Calculations on the (010) surface of FeCo₅Al₆ (No. 65) (12.0 Å thick film) with SevenNet-0 (machine-learned potential) yield a surface energy of 2.1 J/m².
With MACE-MPA-0 (machine-learned potential), we obtain for the (110) surface of Rb₂TcCl₂I₄ (No. 12) (12.2 Å thick film) a surface energy of 0.0 J/m².
Calculations on the (110) surface of MgZrRhZn (F-43m) (4.5 Å film) with r²SCAN-L (remark: doubtful: it includes the strain energy of another functional's geometry) yield a surface energy of 1.4 J/m².
Calculations on the (112̄0) surface of Ir₃Co (No. 187) (4.0 Å thick film) with DFT (PBEsol) yield a surface energy of 3.2 J/m².
With optB88-vdW, we obtain for the (101̄1) surface of Co₄Pd (No. 166) (6.6 Å thick film) (remark: doubtful: it includes the strain energy of another functional's geometry) a surface energy of 2.5 J/m².
Calculations on the (112̄0) surface of SrCoSeO₆ (No. 149) (4.9 Å thick film) with MACE-MPA-0 (machine-learned potential) yield a surface energy of 0.6 J/m².
With DFT (LDA), we obtain for the (001) surface of K₂MgH₄ (No. 139) (20.1 Å thick film) (remark: doubtful: it includes the strain energy of another functional's geometry) a surface energy of 0.2 J/m².
With DFT (PBEsol), we obtain for the (110) surface of LaCu₂ (No. 141) (12.7 Å thick film) a surface energy of 1.1 J/m².
With hybrid DFT (HSE06), we obtain for the (001) surface of YAu₂ (No. 139) (4.5 Å thick film) (remark: doubtful: it includes the strain energy of another functional's geometry) a surface energy of 1.1 J/m².
With MACE-MPA-0 (machine-learned potential), we obtain for the (110) surface of WRu₂Zn (No. 123) (6.5 Å thick film) a surface energy of 2.2 J/m².
With DFT (r2SCAN), we obtain for the (0001) surface of Au2In3 (P63/mmc) (19.9 Å film) a surface energy of 0.7 J/m².
With DFT (PBEsol), we obtain for the (010) surface of Ba2CaUO6 (P21/c) (6.1 Å film) a surface energy of 1.1 J/m².
Calculations on the (100) surface of Ca₆ZnGa (No. 139) (5.2 Å thick film) with DFT (LDA) (remark: doubtful: it includes the strain energy of another functional's geometry) yield a surface energy of 0.6 J/m².
With DFT (PBEsol), we obtain for the (112̄0) surface of Nb₂Co₃Zn₂ (No. 166) (10.5 Å thick film) a surface energy of 2.1 J/m².
With DFT (r2SCAN), we obtain for the (11-20) surface of MnPbTeO6 (P312) (5.1 Å film) (remark: not the ground state) a surface energy of 1.1 J/m².
Calculations on the (100) surface of RuO2 (P42/mnm) (4.5 Å film) with DFT (PBEsol) yield a surface energy of 1.7 J/m².
With DFT (LDA), we obtain for the (100) surface of HgC₄N₂H₄Br₂ (No. 12) (17.9 Å thick film) (remark: doubtful: it includes the strain energy of another functional's geometry) a surface energy of 0.1 J/m².
With PET-MAD-S 1.6 (machine-learned potential), we obtain for the (112̄0) surface of CdZn₃S₂Te₂ (No. 156) (10.3 Å thick film) a surface energy of 0.3 J/m².
With rMS-RPBEl, we obtain for the (112̄0) surface of TiTaNb₂C₃ (No. 160) (7.8 Å thick film) (remark: doubtful: it includes the strain energy of another functional's geometry) a surface energy of 3.3 J/m².
With MACE-MPA-0 (machine-learned potential), we obtain for the (11-20) surface of BaSrCl4 (R-3m) (5.0 Å film) a surface energy of 0.2 J/m².
With EAM (force field), we obtain for the (001) surface of Pd₄Al (No. 198) (9.9 Å thick film) a surface energy of 1.5 J/m².
With DFT (LDA), we obtain for the (110) surface of ScRhCuAl (No. 216) (13.1 Å thick film) (remark: doubtful: it includes the strain energy of another functional's geometry) a surface energy of 1.6 J/m².
With DFT (PBEsol), we obtain for the (010) surface of HfZr₂TiN₄ (No. 12) (7.9 Å thick film) a surface energy of 2.9 J/m².
With DFT (PBEsol), we obtain for the (112̄0) surface of BeZn₂SeTe₂ (No. 156) (10.2 Å thick film) a surface energy of 0.4 J/m².